Computed values

1. Sr₂N₂Cl (space group C2/c), (001) in-plane biaxial strain of -3%, no out-of-plane cell relaxation: r²SCAN (remark: without LO-TO splitting) top optical phonon 1291 cm⁻¹
2. MgBr₂ (space group R3̄m): r2SCAN+D3(BJ) (remark: without LO-TO splitting) top optical phonon 305 cm⁻¹
3. La₂AsS (space group P4/mmm): N12 (remark: without LO-TO splitting) top optical phonon 222 cm⁻¹
4. ZrSn₂ (space group I4/mcm), constrained to the NbSn₂ lattice: GGA-PBEsol (remark: without LO-TO splitting) top optical phonon 259 cm⁻¹
5. Ga₃Al₃P₂Sb₄ (space group P3m1): GGA-PBEsol (remark: without LO-TO splitting) top optical phonon 413 cm⁻¹
6. CrCoPt₂ (space group P4/mmm): HISS (remark: doubtful: the cell isn't fully relaxed; without LO-TO splitting) top optical phonon 242 cm⁻¹
7. TiSnS₂Se₂ (space group Imm2): GGA-PBEsol (remark: without LO-TO splitting) top optical phonon 343 cm⁻¹
8. K2TeBr4I2 (space group I4/m), on the lattice of Rb2TeBr4I2: r²SCAN (remark: without LO-TO splitting) top optical phonon 174 cm⁻¹
9. ZnRh₂In (space group Fm3̄m): r²SCAN (remark: without LO-TO splitting) top optical phonon 207 cm⁻¹
10. tetradymite (Bi₂Te₂S), -2% uniaxial deformation along [112̄0]: LDA (remark: without LO-TO splitting) top optical phonon 200 cm⁻¹
11. La2Ni3Ga (space group P-6m2): GGA-PBEsol (remark: without LO-TO splitting) top optical phonon 241 cm⁻¹
12. PtNiGe₂Si₂ (space group R3̄m), under uniaxial strain of +2.4% in the [0001] direction, other dimensions fixed: r²SCAN (remark: without LO-TO splitting) top optical phonon 279 cm⁻¹
13. TaIr₅ (space group C2/m): MACE-MPA-0 (machine-learned potential) (remark: without LO-TO splitting) top optical phonon 152 cm⁻¹
14. Zr₃AgZn₂ (space group P4/mmm), ε_biax = -0.8% in the (001) plane: PET-MAD-S 1.6 (machine-learned potential) (remark: without LO-TO splitting) top optical phonon 188 cm⁻¹
15. CoPt₄Ni (space group P4/mmm): HSE (remark: without LO-TO splitting) top optical phonon 244 cm⁻¹
16. Al₈P₅Sb₃ (space group Pm), constrained to the Ga₈P₅Sb₃ lattice: r²SCAN (remark: without LO-TO splitting) top optical phonon 454 cm⁻¹